Calculated properties

An O atom (bonded to 1 In, 1 Ga and 2 Zn; 2.80 Å from the defect) at an O vacancy (charge 0; the missing O was bonded to 2 In and 1 Zn; nearest metals In at 1.6 Å, In at 1.9 Å, Zn at 3.4 Å, Zn at 3.4 Å and Zn at 3.5 Å) in amorphous InGaZnO4 of low density (5.53 g/cm³) was studied in DFT-r2SCAN (remark: not checked against measurements; a learned potential made the glass; with the core hole its sign may differ), where its initial-state contribution to the O 1s binding energy shift from the average over O atoms in the defect-free film equals 0.51 eV and its initial-state ΔBE(O 1s) vs. the same atom without the defect equals 0.43 eV.